monoclinic HfO2, substitutional P impurity at the Hf site, net spin 0 μB at charge +1 and 1 μB at charge 0, in a metastable form at charge 0 / HSE06 hybrid DFT (remark: one charge is never the lowest (negative U)) / (+/0) CTL above the VBM: 5.17 eV / (+/0) CTL below the CBM: 0.55 eV
α-Ga2O3 (R-3c), W interstitial / HSE06 hybrid DFT (remark: a lower state may be missing; spin-orbit coupling matters here, and is left out; less sure for a partly filled d or f shell; a charge may not be stable; the host's gap may be too narrow; this method missed its lab check) / (4+/3+) CTL above the VBM: 2.98 eV / (4+/3+) CTL below the CBM: 1.66 eV / (3+/2+) CTL above the VBM: 3.20 eV / (3+/2+) CTL below the CBM: 1.44 eV
aluminum arsenide (AlAs), Mg interstitial / HSE06 hybrid DFT (remark: a lower state may be missing; the guest may have taken a host atom's site; this method missed its lab check) / (2+/0) CTL above the VBM: 1.72 eV / (2+/0) CTL below the CBM: 0.37 eV
InGaZnO4 (P2/m), vacancy of O, with its cations ordered, in its lowest form at each charge / HSE06 hybrid DFT (remark: its two charges lie on unlike sites or axes; not checked against measurements) / (2+/0) CTL above the VBM: 2.57 eV / dε(+2/0)/dP, referenced to the VBM: -42 meV/GPa / pressure coefficient of the (+2/0) transition level relative to the conduction band, as depth below the CBM: 65 meV/GPa
3R-MoS2 (R3m), substitutional Y impurity at the Mo site / HSE06 + a hydrogenic model with r2SCAN's band mass (remark: the carriers may be the host's own; not checked against measurements) / (0/−) CTL above the VBM: 0.08 eV / (0/−) CTL below the CBM: 1.25 eV
Ni substituting for W in free-standing monolayer 2H-WS2 / HSE06 hybrid DFT (remark: such values missed their lab check) / (+/0) CTL above the VBM: 0.34 eV / (+/0) CTL below the CBM: 2.02 eV / ε(+1/0) − E_vac: -5.77 eV / (0/−) CTL above the VBM: 1.34 eV / (0/−) CTL below the CBM: 1.02 eV / ε(0/-1) − E_vac: -4.78 eV
4H-SiC (P63mc), Cu on Si's site, on the 2b site with 4 C neighbours at a mean 1.89 Å / G0W0@r2SCAN + r2SCAN relaxation energies (remark: less sure for a partly filled d or f shell; an unsure finite-size correction; the host's gap may be too narrow; not converged with the cell's size; not checked against measurements) / (2−/3−) CTL above the VBM: 2.95 eV
C (Fd-3m), substitutional Ni dopant, net spin 0 μB at charge +2 and 1 μB at charge +1 / r2SCAN meta-GGA (remark: this method missed its lab check) / (2+/+) CTL above the VBM: 0.04 eV / (2+/+) CTL below the CBM: 4.32 eV
alpha-quartz SiO2, substitutional P impurity at the Si site, net spin 1 μB at charge 0 and 0 μB at charge -1, in a metastable form at charge 0 / HSE06 hybrid DFT (remark: one charge is never the lowest (negative U)) / (0/−) CTL above the VBM: 5.32 eV / (0/−) CTL below the CBM: 2.50 eV
an extra Co atom in amorphous GeSe2, mean over cells' lowest sites / HSE06 on r2SCAN geometries (remark: not checked against measurements; a learned potential made the glass; an electronic state is unsure; the guest binds to a flaw of the glass in some cells; charge or spin leaves the guest in some cells; this method may prefer other sites) / (0/−) CTL above the VBM: 1.44 eV
Zn substituting for In in free-standing monolayer InSe / r2SCAN+rVV10 (remark: such values missed their lab check) / (+/0) CTL above the VBM: 0.26 eV / (+/0) CTL below the CBM: 1.81 eV / ε(+1/0) − E_vac: -6.01 eV / (0/−) CTL above the VBM: 0.89 eV / (0/−) CTL below the CBM: 1.18 eV / ε(0/-1) − E_vac: -5.38 eV
rutile TiO2 (P4_2/mnm), Au interstitial / r2SCAN with HSE06 band edges (remark: a lower state may be missing; spin-orbit coupling matters here, and is left out; less sure for a partly filled d or f shell; the host's gap is unsure) / (3+/+) CTL above the VBM: 1.87 eV / (3+/+) CTL below the CBM: 1.51 eV
ferroelectric LiNbO3 (R3c), interstitial Mg / r2SCAN with HSE06 band edges + a polaron self-interaction correction (remark: a lower state may be missing; the host's gap is unsure; the guest may have taken a host atom's site) / (2+/+) CTL above the VBM: 4.41 eV / (2+/+) CTL below the CBM: 0.62 eV
tetragonal BaTiO3 (P4mm), Al on Ti's site / r2SCAN with HSE06 band edges + a polaron self-interaction correction (remark: the perfect host is probably unstable at 0 K; a charge may not be stable; the host's gap is unsure; the carriers probably lie mostly on the host's atoms; this method missed its lab check) / (+/0) CTL above the VBM: 0.49 eV / (+/0) CTL below the CBM: 2.82 eV / (0/−) CTL above the VBM: 0.57 eV / (0/−) CTL below the CBM: 2.74 eV
Ru interstitial in a-SiBCN with 8% H, mean over cells' lowest sites / r2SCAN+rVV10 on r2SCAN geometries (remark: not checked against measurements; the glass is a bond-switching model; the guest binds to a flaw of the glass in some cells; charge or spin leaves the guest in some cells) / (2+/+) CTL above the VBM: 0.34 eV / (+/0) CTL above the VBM: 0.67 eV
Ge at the S site of monolayer GeS in its puckered, phosphorene-type phase (free-standing) / dielectric-dependent range-separated hybrid r2SCAN (remark: the same atoms are lower as another defect; such values missed their lab check) / (+/0) CTL above the VBM: 0.69 eV / (+/0) CTL below the CBM: 2.77 eV / ε(+1/0) − E_vac: -5.45 eV / (0/−) CTL above the VBM: 2.14 eV / (0/−) CTL below the CBM: 1.32 eV / ε(0/-1) − E_vac: -4.00 eV
Ge, Mg interstitial / HSE06 hybrid DFT (remark: an unsure finite-size correction; a lower state may be missing; spin-orbit coupling matters here, and is left out; a less sure level; may be too deep; this method missed its lab check) / (2+/+) CTL above the VBM: 0.69 eV / (2+/+) CTL below the CBM: 0.07 eV
Cu on Mo's site in free-standing monolayer 2H-MoSe2 / HSE06 hybrid DFT (remark: such values missed their lab check) / (+/0) CTL above the VBM: 0.19 eV / (+/0) CTL below the CBM: 1.78 eV / ε(+1/0) − E_vac: -5.53 eV / (0/−) CTL above the VBM: 1.25 eV / (0/−) CTL below the CBM: 0.73 eV / ε(0/-1) − E_vac: -4.48 eV
Cu2O (Pn-3m), Ta on Cu's site / r2SCAN with HSE06 band edges (remark: spin-orbit coupling matters here, and is left out; less sure for a partly filled d or f shell; a charge may not be stable) / (−/2−) CTL above the VBM: 1.98 eV / (−/2−) CTL below the CBM: 0.05 eV
substitutional In on the Sn site in freestanding 1T-SnS2 monolayer / rev-vdW-DF2 (remark: the same atoms are lower as another defect; such values missed their lab check) / (2+/+) CTL above the VBM: -0.69 eV / (2+/+) CTL below the CBM: 2.17 eV / ε(+2/+1) − E_vac: -7.63 eV
substitutional P on the Se site in freestanding 1T-SnSe2 monolayer / r2SCAN+rVV10 (remark: the same atoms are lower as another defect; one charge is never the lowest in HSE06 (negative U); such values missed their lab check) / (+/0) CTL above the VBM: 0.61 eV / (+/0) CTL below the CBM: 0.49 eV / ε(+1/0) − E_vac: -5.72 eV
MgO (Fm-3m), interstitial Co / HSE06 hybrid DFT (remark: a lower state may be missing; less sure for a partly filled d or f shell; a charge may not be stable; the host's gap may be too narrow; this method missed its lab check) / (0/−) CTL above the VBM: 6.45 eV / (0/−) CTL below the CBM: 0.09 eV
zinc-blende Ge0.5Si0.5 (F-43m), substitutional Br impurity at the Ge site / G0W0@r2SCAN + r2SCAN relaxation energies (remark: a charge may not be stable; a lower state may be missing; not converged with the cell's size; not checked against measurements) / (2+/+) CTL above the VBM: 0.21 eV
cubic BAs (F-43m), W interstitial / r2SCAN with HSE06 band edges (remark: a lower state may be missing; spin-orbit coupling matters here, and is left out; less sure for a partly filled d or f shell) / (+/0) CTL above the VBM: 0.70 eV / (+/0) CTL below the CBM: 1.13 eV